Simulation summary

According to HISS, the Hg2Cd2STe3 (010) surface (space group Cm) (6.7 Å thick layer) has a calculated direct band gap of 2.016 eV.
At the GGA-PBEsol level, a (001)-oriented slab of AlScN2 (~8 Å thick ({100} of the parent cubic lattice), outermost Sc replaced by Ga) shows a calculated direct band gap of 1.586 eV.
At the r²SCAN+rVV10 level, the (001) surface of tolovkite (IrSbS) (space group P213) (15.1 Å film) shows a calculated direct band gap of 0.725 eV.
According to sX-LDA, a two-dimensional (2D) nanosheet of Ge3AsP2 (space group C2/m) (2 monolayers) has a calculated direct band gap of 1.485 eV.